Q: What does DFT-PBE give for SiSbAsO₇ (P6₃, No. 173) (+2.4% isotropic strain within the (112̄0) plane)?
A: The electron effective mass is 0.50 electron masses.

Task: estimate the LAK result for SnZrPb₂O₆ (Cm, No. 8).
Answer: electron effective mass 0.35 electron masses

Task: estimate the r2SCAN+rVV10 result for Al2SeS (R3m).
Answer: electron effective mass 0.51 electron masses

Task: estimate the TPSS result for ordered Rb₀.₅K₀.₅NbO₃ (P4/mmm, No. 123) ([001] axis strained by +1.6%, remaining dimensions unchanged).
Answer: electron effective mass 0.39 electron masses

Task: estimate the DFT-PBE result for ZnK₆Se₄ (P6₃mc, No. 186) (pressure: 1 GPa).
Answer: electron effective mass 0.29 electron masses

Task: estimate the DFT-r2SCAN result for AgNO₃ (R3̄c, No. 167) (remark: doubtful).
Answer: electron effective mass 3.63 electron masses

Q: What does DFT-r2SCAN give for PbTi2GeO6 (P4mm)?
A: The electron effective mass is 1.10 electron masses.

Task: estimate the DFT-PBE result for GaYS₃ (R3c, No. 161) (pressure: 0.5 GPa).
Answer: electron effective mass 0.50 electron masses